First-principles data

Q: What does DFT (r2SCAN) give for MgHfIn2 intermetallic (P4/mmm)?
A: The Fermi-level density of states is 0.32 per eV per atom.

Task: estimate the DFT (r2SCAN) result for CaTl3 intermetallic (Pm-3m).
Answer: Fermi-level density of states 0.48 per eV per atom

Q: What does r2SCAN+rVV10 give for copper mercury gallium selenide (CuHg2GaSe4) (I-42m)?
A: The Fermi-level density of states is 0.003 per eV per atom.

Task: estimate the DFT (r2SCAN) result for Ca2ZrPt7P3 (I-4m2).
Answer: Fermi-level density of states 0.33 per eV per atom

Q: What does DFT (r2SCAN) give for LaAg2Zn5 intermetallic (Immm)?
A: The Fermi-level density of states is 0.46 per eV per atom.

Q: What does DFT (r2SCAN) give for Cu2AgGa8 (C2/m)?
A: The Fermi-level density of states is 0.34 per eV per atom.

Task: estimate the DFT (r2SCAN) result for PuZnPN (R-3m).
Answer: Fermi-level density of states 0.58 per eV per atom

Q: What does DFT (r2SCAN) give for yttrium nickel gallium germanide (Y2NiGaGe5) (Amm2)?
A: The Fermi-level density of states is 0.36 per eV per atom.

Task: estimate the DFT (r2SCAN) result for eta-Mo3Fe3N.
Answer: Fermi-level density of states 0.78 per eV per atom

Q: What does DFT (r2SCAN) give for V5NiPt4 intermetallic (P4/mmm)?
A: The Fermi-level density of states is 0.69 per eV per atom.

Q: What does DFT (r2SCAN) give for Y2ZrRu3 intermetallic (Cmmm)?
A: The Fermi-level density of states is 0.50 per eV per atom.

Task: estimate the DFT (r2SCAN) result for Pd2Au2Zn5 intermetallic (P-1).
Answer: Fermi-level density of states 0.26 per eV per atom

Task: estimate the DFT (r2SCAN) result for LaIrB (Cmce).
Answer: Fermi-level density of states 0.45 per eV per atom

Q: What does DFT (r2SCAN) give for Ti6VNi5 (P2/m)?
A: The Fermi-level density of states is 0.81 per eV per atom.

Q: What does DFT (r2SCAN) give for yttrium palladium silicide (Y2Pd21Si6) (Fm-3m)?
A: The Fermi-level density of states is 0.47 per eV per atom.

Task: estimate the DFT (r2SCAN) result for scandium gold sulfide (Sc2AuS) (Cmcm).
Answer: Fermi-level density of states 0.50 per eV per atom

Q: What does DFT (r2SCAN) give for Sc2Co3Ru intermetallic (R-3m)?
A: The Fermi-level density of states is 0.70 per eV per atom.

Task: estimate the r2SCAN+rVV10 result for La5AsTe5 (C2/m).
Answer: Fermi-level density of states 0.39 per eV per atom

Q: What does DFT (r2SCAN) give for barium scandium ruthenium oxide (Ba3ScRu2O9) (P-3m1)?
A: The Fermi-level density of states is 0.18 per eV per atom.

Q: What does DFT (r2SCAN) give for LaRhGa2 (Cmmm)?
A: The Fermi-level density of states is 0.68 per eV per atom.

Q: What does DFT (r2SCAN) give for In2Al (C2/c)?
A: The Fermi-level density of states is 0.41 per eV per atom.

Task: estimate the DFT (r2SCAN) result for titanium iron germanide (Ti2FeGe2) (C2/m).
Answer: Fermi-level density of states 0.49 per eV per atom

Q: What does DFT (r2SCAN) give for ScPd2Cu intermetallic (Fm-3m)?
A: The Fermi-level density of states is 0.59 per eV per atom.

Task: estimate the DFT (r2SCAN) result for Cr3Rh intermetallic (Pm-3n).
Answer: Fermi-level density of states 1.04 per eV per atom

Task: estimate the DFT (r2SCAN) result for Ca2PtIn (Amm2).
Answer: Fermi-level density of states 0.52 per eV per atom

Q: What does DFT (r2SCAN) give for W2Co5Rh intermetallic (Amm2)?
A: The Fermi-level density of states is 0.58 per eV per atom.

Q: What does r2SCAN+rVV10 give for Sr2Pd2Bi3 intermetallic (Cmcm)?
A: The Fermi-level density of states is 0.33 per eV per atom.

Task: estimate the DFT (r2SCAN) result for Ta4Mo3 intermetallic (C2/m).
Answer: Fermi-level density of states 0.64 per eV per atom

Task: estimate the DFT (r2SCAN) result for Ca3Mg2Sn4 intermetallic (C2/m).
Answer: Fermi-level density of states 0.21 per eV per atom

Task: estimate the DFT (r2SCAN) result for CaLaPd2P2 (P-3m1).
Answer: Fermi-level density of states 0.22 per eV per atom

Q: What does DFT (r2SCAN) give for Mg2CuZn2 intermetallic (Cmc21)?
A: The Fermi-level density of states is 0.23 per eV per atom.

Q: What does DFT (r2SCAN) give for MoMn4Ir intermetallic (F-43m)?
A: The Fermi-level density of states is 0.75 per eV per atom.